When the protonolysis channel of the gas-phase TiBr4 + CH3CH(CH3)OH reaction leading to Ti(CH3CH(CH3)O)Br3 + HBr is calculated with transition-state theory with Eckart tunneling on r²SCAN-D4//ωB97X-D3(BJ) (remark: the same calculation in ωB97M-V missed its lab check on rates), the log₁₀[k∞(100 °C)/(cm³ molec⁻¹ s⁻¹)] is -15.3, the log₁₀[k∞(200 °C)/(cm³ molec⁻¹ s⁻¹)] is -15.2, the log₁₀[k∞(300 °C)/(cm³ molec⁻¹ s⁻¹)] is -15.1 and the log₁₀[k∞(400 °C)/(cm³ molec⁻¹ s⁻¹)] is -15.0.
We ran transition-state theory with Eckart tunneling on CCSD(T)//ωB97X-D3(BJ) on the metathesis reaction MoOCl4 + SiH2Cl2 → MoH(O)Cl3 + SiHCl3 in the gas phase (remark: not checked against measurements; its basis overbinds saddles with such heavy atoms, so the barrier is probably too low) and found that its log₁₀[k∞(100 °C)/(cm³ molec⁻¹ s⁻¹)] is -24.9, its log₁₀[k∞(200 °C)/(cm³ molec⁻¹ s⁻¹)] is -22.9, its log₁₀[k∞(300 °C)/(cm³ molec⁻¹ s⁻¹)] is -21.5 and its log₁₀[k∞(400 °C)/(cm³ molec⁻¹ s⁻¹)] is -20.5.
We ran transition-state theory with Eckart tunneling on PBE0-D3(BJ)//ωB97X-D3(BJ) on the gas-phase reaction Si(CH3)2(N(CH3)2)2 + Si(OCH3)(OSiH3)3 → Si(CH3)2(OCH3)(N(CH3)2) + Si(OSiH3)3(N(CH3)2) (second reactant: a molecular model of a methoxy group; surface modeled: silica) (remark: not checked against measurements; part of the path wasn't followed, so the barrier may be higher) and found that its log₁₀[k∞(100 °C)/(cm³ molec⁻¹ s⁻¹)] is -31.4, its log₁₀[k∞(200 °C)/(cm³ molec⁻¹ s⁻¹)] is -28.9, its log₁₀[k∞(300 °C)/(cm³ molec⁻¹ s⁻¹)] is -27.2 and its log₁₀[k∞(400 °C)/(cm³ molec⁻¹ s⁻¹)] is -25.9.
We ran transition-state theory with Eckart tunneling on PW6B95-D3(BJ)//ωB97X-D3(BJ) on the gas-phase silylation CoCp(CO)2 + SiH4 → Co(SiH3)(CO)2 + CpH (remark: not checked against measurements; needs a change of spin, so may be far slower) and found that its log10 of the high-pressure rate constant k∞ (cm³ molecule⁻¹ s⁻¹) on the triplet potential energy surface at T = 100 °C is -35.3, its log10 of the high-pressure rate constant k∞ (cm³ molecule⁻¹ s⁻¹) on the triplet potential energy surface at T = 200 °C is -30.4, its log10 of the high-pressure rate constant k∞ (cm³ molecule⁻¹ s⁻¹) on the triplet potential energy surface at T = 300 °C is -27.1 and its log10 of the high-pressure rate constant k∞ (cm³ molecule⁻¹ s⁻¹) on the triplet potential energy surface at T = 400 °C is -24.8.
We ran transition-state theory with Eckart tunneling on PW6B95-D3(BJ)//ωB97X-D3(BJ) (ωB97X-V for some structures) on the gas-phase reaction MoOF4 + cyclo[OSiH2OSiH2OSiH2] → MoO(OSiH2OSiH2OSiH2F)F3 (second reactant: a molecular model of a siloxane ring of three Si; surface modeled: silica) (remark: not checked against measurements) and found that its log₁₀[k∞(100 °C)/(cm³ molec⁻¹ s⁻¹)] is -17.7, its log₁₀[k∞(200 °C)/(cm³ molec⁻¹ s⁻¹)] is -17.0, its log₁₀[k∞(300 °C)/(cm³ molec⁻¹ s⁻¹)] is -16.6 and its log₁₀[k∞(400 °C)/(cm³ molec⁻¹ s⁻¹)] is -16.2.
We ran transition-state theory with Eckart tunneling on PBE0-D3(BJ)//ωB97X-D3(BJ) on the gas-phase reaction HfI4 + HCl → HfClI3 + HI (remark: the same calculation in ωB97M-V missed its lab check on rates) and found that its log₁₀[k∞(100 °C)/(cm³ molec⁻¹ s⁻¹)] is -14.7, its log₁₀[k∞(200 °C)/(cm³ molec⁻¹ s⁻¹)] is -14.2, its log₁₀[k∞(300 °C)/(cm³ molec⁻¹ s⁻¹)] is -13.8 and its log₁₀[k∞(400 °C)/(cm³ molec⁻¹ s⁻¹)] is -13.5.
We ran transition-state theory with Eckart tunneling on PBE0-D3(BJ)//ωB97X-D3(BJ) on the gas-phase ligand exchange NbCl5 + Al(C2H5)3 → Nb(C2H5)Cl4 + Al(C2H5)2Cl (remark: not checked against measurements; in ωB97M-V at 300 °C it's limited by collisions, so only an upper bound; overstated, as the saddle lies below the reactants) and found that its log₁₀[k∞(100 °C)/(cm³ molec⁻¹ s⁻¹)] is -9.6, its log₁₀[k∞(200 °C)/(cm³ molec⁻¹ s⁻¹)] is -9.6, its log₁₀[k∞(300 °C)/(cm³ molec⁻¹ s⁻¹)] is -9.9 and its log₁₀[k∞(400 °C)/(cm³ molec⁻¹ s⁻¹)] is -10.5.
When the gas-phase reaction Si(OCH3)3(CH2CH2CH3) + Si(OH)(NH2)3 → Si(NH2)3(OSi(OCH3)2(CH2CH2CH3)) + CH3OH (second reactant: a molecular model of a silanol on nitride; surface modeled: silicon nitride) is calculated with transition-state theory with Eckart tunneling on PBE0-D3(BJ)//ωB97X-D3(BJ) (remark: not checked against measurements), the log₁₀[k∞(100 °C)/(cm³ molec⁻¹ s⁻¹)] is -27.3, the log₁₀[k∞(200 °C)/(cm³ molec⁻¹ s⁻¹)] is -25.3, the log₁₀[k∞(300 °C)/(cm³ molec⁻¹ s⁻¹)] is -23.9 and the log₁₀[k∞(400 °C)/(cm³ molec⁻¹ s⁻¹)] is -22.9.
We ran transition-state theory with Eckart tunneling on r²SCAN-D4//ωB97X-D3(BJ) on the homogeneous gas-phase silylation step CuI + SiH4 → Cu(SiH3) + HI (remark: not checked against measurements) and found that its log₁₀[k∞(100 °C)/(cm³ molec⁻¹ s⁻¹)] is -21.6, its log₁₀[k∞(200 °C)/(cm³ molec⁻¹ s⁻¹)] is -18.9, its log₁₀[k∞(300 °C)/(cm³ molec⁻¹ s⁻¹)] is -17.0 and its log₁₀[k∞(400 °C)/(cm³ molec⁻¹ s⁻¹)] is -15.8.
When the gas-phase silylation HfF4 + SiH4 → Hf(SiH3)F3 + HF is calculated with transition-state theory with Eckart tunneling on r²SCAN-D4//ωB97X-D3(BJ) (remark: not checked against measurements), the log₁₀[k∞(100 °C)/(cm³ molec⁻¹ s⁻¹)] is -39.6, the log₁₀[k∞(200 °C)/(cm³ molec⁻¹ s⁻¹)] is -33.1, the log₁₀[k∞(300 °C)/(cm³ molec⁻¹ s⁻¹)] is -29.2 and the log₁₀[k∞(400 °C)/(cm³ molec⁻¹ s⁻¹)] is -26.5.
We ran transition-state theory with Eckart tunneling on ωB97M-V//ωB97X-D3(BJ) on the gas-phase reaction H2O + SiF(OSiH3)3 → HF + Si(OH)(OSiH3)3 (second reactant: a molecular model of a fluoride; surface modeled: silica) (remark: not checked against measurements) and found that its log₁₀[k∞(100 °C)/(cm³ molec⁻¹ s⁻¹)] is -28.9, its log₁₀[k∞(200 °C)/(cm³ molec⁻¹ s⁻¹)] is -25.8, its log₁₀[k∞(300 °C)/(cm³ molec⁻¹ s⁻¹)] is -23.7 and its log₁₀[k∞(400 °C)/(cm³ molec⁻¹ s⁻¹)] is -22.2.
When the gas-phase protolysis TiBr4 + CH3OH → Ti(CH3O)Br3 + HBr is calculated with transition-state theory with Eckart tunneling on PBE0-D3(BJ)//ωB97X-D3(BJ) (remark: the same calculation in ωB97M-V missed its lab check on rates), the log₁₀[k∞(100 °C)/(cm³ molec⁻¹ s⁻¹)] is -16.1, the log₁₀[k∞(200 °C)/(cm³ molec⁻¹ s⁻¹)] is -15.6, the log₁₀[k∞(300 °C)/(cm³ molec⁻¹ s⁻¹)] is -15.2 and the log₁₀[k∞(400 °C)/(cm³ molec⁻¹ s⁻¹)] is -14.9.
We ran transition-state theory with Eckart tunneling on PW6B95-D3(BJ)//ωB97X-D3(BJ) on the gas-phase protolysis AlF3 + H2O2 → Al(OOH)F2 + HF (remark: the same calculation in ωB97M-V missed its lab check on rates; overstated, as the saddle lies below the reactants; the pair may be trapped as a complex) and found that its log₁₀[k∞(100 °C)/(cm³ molec⁻¹ s⁻¹)] is -13.7, its log₁₀[k∞(200 °C)/(cm³ molec⁻¹ s⁻¹)] is -13.5, its log₁₀[k∞(300 °C)/(cm³ molec⁻¹ s⁻¹)] is -13.4 and its log₁₀[k∞(400 °C)/(cm³ molec⁻¹ s⁻¹)] is -13.3.
When the gas-phase reaction CoCp2 + Si(NH2)4 → Co(NHSi(NH2)3)Cp + CpH (second reactant: a molecular model of an amino group; surface modeled: silicon nitride) is calculated with transition-state theory with Eckart tunneling on PW6B95-D3(BJ)//ωB97X-D3(BJ) (remark: not checked against measurements; another of the model's groups binds in the highest saddle, which may lie too low; needs a change of spin, so may be far slower), the log10 of the high-pressure-limit rate constant (cm³ molecule⁻¹ s⁻¹) at 100 °C on the quartet surface is -27.5, the log10 of the high-pressure-limit rate constant (cm³ molecule⁻¹ s⁻¹) at 200 °C on the quartet surface is -24.8, the log10 of the high-pressure-limit rate constant (cm³ molecule⁻¹ s⁻¹) at 300 °C on the quartet surface is -22.9 and the log10 of the high-pressure-limit rate constant (cm³ molecule⁻¹ s⁻¹) at 400 °C on the quartet surface is -21.6.
We ran transition-state theory with Eckart tunneling on r²SCAN-D4//ωB97X-D3(BJ) (ωB97X-V for some structures) on the gas-phase oxidative addition MoCp(CO)(NO) + H2O → MoHCp(OH)(CO)(NO) (remark: the same calculation in ωB97M-V missed its lab check on rates; may be far slower at low pressure) and found that its log₁₀[k∞(100 °C)/(cm³ molec⁻¹ s⁻¹)] is -11.2, its log₁₀[k∞(200 °C)/(cm³ molec⁻¹ s⁻¹)] is -11.7, its log₁₀[k∞(300 °C)/(cm³ molec⁻¹ s⁻¹)] is -12.0 and its log₁₀[k∞(400 °C)/(cm³ molec⁻¹ s⁻¹)] is -12.2.
When the gas-phase reaction Hf(CH3)2Cp2 + Si(NH2)4 → Hf(NHSi(NH2)3)(CH3)Cp2 + CH4 (second reactant: a molecular model of an amino group; surface modeled: silicon nitride) is calculated with transition-state theory with Eckart tunneling on ωB97M-V//ωB97X-D3(BJ) (remark: not checked against measurements), the log₁₀[k∞(100 °C)/(cm³ molec⁻¹ s⁻¹)] is -25.4, the log₁₀[k∞(200 °C)/(cm³ molec⁻¹ s⁻¹)] is -23.7, the log₁₀[k∞(300 °C)/(cm³ molec⁻¹ s⁻¹)] is -22.5 and the log₁₀[k∞(400 °C)/(cm³ molec⁻¹ s⁻¹)] is -21.6.
When the gas-phase protolysis IrCp(CO)2 + HCOOH → Ir(HCOO)(CO)2 + CpH is calculated with transition-state theory with Eckart tunneling on PBE0-D3(BJ)//ωB97X-D3(BJ) (remark: the same calculation in ωB97M-V missed its lab check on rates; part of the path wasn't followed, so the barrier may be higher), the log₁₀[k∞(100 °C)/(cm³ molec⁻¹ s⁻¹)] is -26.5, the log₁₀[k∞(200 °C)/(cm³ molec⁻¹ s⁻¹)] is -24.1, the log₁₀[k∞(300 °C)/(cm³ molec⁻¹ s⁻¹)] is -22.5 and the log₁₀[k∞(400 °C)/(cm³ molec⁻¹ s⁻¹)] is -21.3.
When the gas-phase ligand exchange NbH3Cp2 + SiH3N(CH3)2 → NbH2(N(CH3)2)Cp2 + SiH4 is calculated with transition-state theory with Eckart tunneling on PBE0-D3(BJ)//ωB97X-D3(BJ) (remark: not checked against measurements), the log₁₀[k∞(100 °C)/(cm³ molec⁻¹ s⁻¹)] is -37.9, the log₁₀[k∞(200 °C)/(cm³ molec⁻¹ s⁻¹)] is -33.4, the log₁₀[k∞(300 °C)/(cm³ molec⁻¹ s⁻¹)] is -30.4 and the log₁₀[k∞(400 °C)/(cm³ molec⁻¹ s⁻¹)] is -28.3.
When the gas-phase ligand exchange RuOF4 + Al(CH3)3 → RuO(CH3)F3 + Al(CH3)2F is calculated with transition-state theory with Eckart tunneling on ωB97M-V//ωB97X-D3(BJ) (ωB97X-V for some structures) (remark: not checked against measurements; overstated, as the saddle lies below the reactants), the log₁₀[k∞(100 °C)/(cm³ molec⁻¹ s⁻¹)] is -11.8, the log₁₀[k∞(200 °C)/(cm³ molec⁻¹ s⁻¹)] is -12.3, the log₁₀[k∞(300 °C)/(cm³ molec⁻¹ s⁻¹)] is -12.7 and the log₁₀[k∞(400 °C)/(cm³ molec⁻¹ s⁻¹)] is -12.9.
We ran transition-state theory with Eckart tunneling on CCSD(T)//ωB97X-D3(BJ) on the gas-phase protolysis SiF4 + HCl → SiClF3 + HF (remark: the same calculation in ωB97M-V missed its lab check on rates) and found that its log₁₀[k∞(100 °C)/(cm³ molec⁻¹ s⁻¹)] is -37.0, its log₁₀[k∞(200 °C)/(cm³ molec⁻¹ s⁻¹)] is -31.9, its log₁₀[k∞(300 °C)/(cm³ molec⁻¹ s⁻¹)] is -28.4 and its log₁₀[k∞(400 °C)/(cm³ molec⁻¹ s⁻¹)] is -26.0.
When the homogeneous gas reaction WOCl4 + SiH2Cl2 → W(SiH2ClO)Cl5 (addition route) is calculated with transition-state theory with Eckart tunneling on CCSD(T)//ωB97X-D3(BJ) (remark: not checked against measurements; may be far slower at low pressure; its basis overbinds saddles with such heavy atoms, so the barrier is probably too low), the log₁₀[k∞(100 °C)/(cm³ molec⁻¹ s⁻¹)] is -29.1, the log₁₀[k∞(200 °C)/(cm³ molec⁻¹ s⁻¹)] is -26.2, the log₁₀[k∞(300 °C)/(cm³ molec⁻¹ s⁻¹)] is -24.2 and the log₁₀[k∞(400 °C)/(cm³ molec⁻¹ s⁻¹)] is -22.8.
When the gas-phase reaction HfCp2Cl2 + cyclo[NHSiH2NHSiH2] → Hf(cyclo[NSiH2NHSiH2])CpCl2 + CpH (second reactant: a molecular model of a silazane ring of two Si; surface modeled: silicon nitride) is calculated with transition-state theory with Eckart tunneling on r²SCAN-D4//ωB97X-D3(BJ) (remark: not checked against measurements; a structure keeps a stray imaginary mode), the log₁₀[k∞(100 °C)/(cm³ molec⁻¹ s⁻¹)] is -29.8, the log₁₀[k∞(200 °C)/(cm³ molec⁻¹ s⁻¹)] is -26.8, the log₁₀[k∞(300 °C)/(cm³ molec⁻¹ s⁻¹)] is -24.9 and the log₁₀[k∞(400 °C)/(cm³ molec⁻¹ s⁻¹)] is -23.4.
When the gas-phase protolysis MoO2Br2 + (CH3)2NNH2 → MoO2(CH3N(CH3)NH)Br + HBr is calculated with transition-state theory with Eckart tunneling on r²SCAN-D4//ωB97X-D3(BJ) (remark: the same calculation in ωB97M-V missed its lab check on rates), the log₁₀[k∞(100 °C)/(cm³ molec⁻¹ s⁻¹)] is -16.5, the log₁₀[k∞(200 °C)/(cm³ molec⁻¹ s⁻¹)] is -16.4, the log₁₀[k∞(300 °C)/(cm³ molec⁻¹ s⁻¹)] is -16.3 and the log₁₀[k∞(400 °C)/(cm³ molec⁻¹ s⁻¹)] is -16.2.
We ran transition-state theory with Eckart tunneling on r²SCAN-D4//ωB97X-D3(BJ) on the metathesis reaction MoF6 + Al(C2H5)3 → Mo(C2H5)F5 + Al(C2H5)2F in the gas phase (remark: not checked against measurements) and found that its log₁₀[k∞(100 °C)/(cm³ molec⁻¹ s⁻¹)] is -12.5, its log₁₀[k∞(200 °C)/(cm³ molec⁻¹ s⁻¹)] is -13.0, its log₁₀[k∞(300 °C)/(cm³ molec⁻¹ s⁻¹)] is -13.4 and its log₁₀[k∞(400 °C)/(cm³ molec⁻¹ s⁻¹)] is -13.6.
We ran transition-state theory with Eckart tunneling on PW6B95-D3(BJ)//ωB97X-D3(BJ) on the vapor-phase conversion of HfI4 to Hf(N(CH3)2)I3 by ligand exchange with SiH3N(CH3)2 (byproduct SiH3I) (remark: not checked against measurements) and found that its log₁₀[k∞(100 °C)/(cm³ molec⁻¹ s⁻¹)] is -19.7, its log₁₀[k∞(200 °C)/(cm³ molec⁻¹ s⁻¹)] is -18.8, its log₁₀[k∞(300 °C)/(cm³ molec⁻¹ s⁻¹)] is -18.2 and its log₁₀[k∞(400 °C)/(cm³ molec⁻¹ s⁻¹)] is -17.8.
We ran transition-state theory with Eckart tunneling on ωB97M-V//ωB97X-D3(BJ) on H + RuF5 → HF + RuF4 (abstraction, gas phase) (remark: not checked against measurements; overstated, as the saddle lies below the reactants) and found that its log₁₀[k∞(100 °C)/(cm³ molec⁻¹ s⁻¹)] is -8.7, its log₁₀[k∞(200 °C)/(cm³ molec⁻¹ s⁻¹)] is -8.8, its log₁₀[k∞(300 °C)/(cm³ molec⁻¹ s⁻¹)] is -9.0 and its log₁₀[k∞(400 °C)/(cm³ molec⁻¹ s⁻¹)] is -9.2.
When gas-phase SiH4 activation by Co(CH2CHCH2)(CO)2 through oxidative addition to yield CoH(CH2CHCH2)(SiH3)(CO)2 is calculated with transition-state theory with Eckart tunneling on PBE0-D3(BJ)//ωB97X-D3(BJ) (remark: the same calculation in ωB97M-V missed its lab check on rates; part of the path wasn't followed, so the barrier may be higher; overstated, as the saddle lies below the reactants; may be far slower at low pressure), the log₁₀[k∞(100 °C)/(cm³ molec⁻¹ s⁻¹)] is -12.6, the log₁₀[k∞(200 °C)/(cm³ molec⁻¹ s⁻¹)] is -12.9, the log₁₀[k∞(300 °C)/(cm³ molec⁻¹ s⁻¹)] is -13.0 and the log₁₀[k∞(400 °C)/(cm³ molec⁻¹ s⁻¹)] is -13.0.
When the metathesis reaction MoOCl4 + AlI3 → MoOCl3I + AlClI2 in the gas phase is calculated with transition-state theory with Eckart tunneling on PBE0-D3(BJ)//ωB97X-D3(BJ) (remark: not checked against measurements; part of the path wasn't followed, so the barrier may be higher; overstated, as the saddle lies below the reactants), the log₁₀[k∞(100 °C)/(cm³ molec⁻¹ s⁻¹)] is -10.0, the log₁₀[k∞(200 °C)/(cm³ molec⁻¹ s⁻¹)] is -10.9, the log₁₀[k∞(300 °C)/(cm³ molec⁻¹ s⁻¹)] is -11.7 and the log₁₀[k∞(400 °C)/(cm³ molec⁻¹ s⁻¹)] is -12.3.
We ran transition-state theory with Eckart tunneling on CCSD(T)//ωB97X-D3(BJ) on the homogeneous gas-phase silylation step SiCl4 + Si2H6 → SiH3SiCl3 + SiH3Cl (remark: not checked against measurements) and found that its log₁₀[k∞(100 °C)/(cm³ molec⁻¹ s⁻¹)] is -53.8, its log₁₀[k∞(200 °C)/(cm³ molec⁻¹ s⁻¹)] is -45.4, its log₁₀[k∞(300 °C)/(cm³ molec⁻¹ s⁻¹)] is -39.9 and its log₁₀[k∞(400 °C)/(cm³ molec⁻¹ s⁻¹)] is -36.0.
We ran transition-state theory with Eckart tunneling on PW6B95-D3(BJ)//ωB97X-D3(BJ) on the gas-phase reaction HfI4 + SiCl(OSiH3)3 → HfClI3 + SiI(OSiH3)3 (second reactant: a molecular model of a chloride; surface modeled: silica) (remark: not checked against measurements; another of the model's groups binds in the highest saddle, which may lie too low) and found that its log₁₀[k∞(100 °C)/(cm³ molec⁻¹ s⁻¹)] is -23.7, its log₁₀[k∞(200 °C)/(cm³ molec⁻¹ s⁻¹)] is -22.4, its log₁₀[k∞(300 °C)/(cm³ molec⁻¹ s⁻¹)] is -21.4 and its log₁₀[k∞(400 °C)/(cm³ molec⁻¹ s⁻¹)] is -20.7.
When the gas-phase reaction Mo(cyclo[CH2CHCHCHCHCHCH])(CO)2 + Si(OH)(NH2)3 → MoH(cyclo[CH2CHCHCHCHCHCH])(OSi(NH2)3)(CO)2 (second reactant: a molecular model of a silanol on nitride; surface modeled: silicon nitride) is calculated with transition-state theory with Eckart tunneling on ωB97M-V//ωB97X-D3(BJ) (remark: not checked against measurements), the log₁₀[k∞(100 °C)/(cm³ molec⁻¹ s⁻¹)] is -17.5, the log₁₀[k∞(200 °C)/(cm³ molec⁻¹ s⁻¹)] is -17.4, the log₁₀[k∞(300 °C)/(cm³ molec⁻¹ s⁻¹)] is -17.2 and the log₁₀[k∞(400 °C)/(cm³ molec⁻¹ s⁻¹)] is -17.1.
We ran transition-state theory with Eckart tunneling on ωB97M-V//ωB97X-D3(BJ) on the homogeneous gas reaction RuO4 + CH3OH → RuO2(OHCH2O)(OH) (addition route) (remark: not checked against measurements; spin-contaminated; may be far slower at low pressure) and found that its log₁₀[k∞(100 °C)/(cm³ molec⁻¹ s⁻¹)] is -22.6, its log₁₀[k∞(200 °C)/(cm³ molec⁻¹ s⁻¹)] is -20.6, its log₁₀[k∞(300 °C)/(cm³ molec⁻¹ s⁻¹)] is -19.2 and its log₁₀[k∞(400 °C)/(cm³ molec⁻¹ s⁻¹)] is -18.2.